Crystal	Space group	System	Method	Average volume per atom [Å³ per atom]
monoclinic VAs2	#12	-	PET-OMAD-S (machine-learned potential)	15.6
Sr2Zn3O5	Immm	-	HSE06	13.0
rhombohedral Al2S3	#148	-	r²SCAN	17.6
orthorhombic V3Ru	#71	-	LDA	12.6
triclinic NaGaGeSeS3	#1	-	PET-OMAD-S (machine-learned potential)	24.8
orthorhombic In5As2Sb3	#44	(001) plane strained biaxially by -1.5%	r²SCAN	31.9
orthorhombic Sn4SSe2Te	#65	-	HISS	27.5
Al3B3As4Sb2	P3m1	-	PBEsol	19.7
rhombohedral CsK2InCl6	#146	-	PET-OMat-S (machine-learned potential)	36.0
SrCoO6I	P312	-	PBEsol+U	13.5
tetragonal Fe4ZrSi3	#123	-	r²SCAN-L	11.6
Y3SbS2	Immm	-	PBEsol	23.1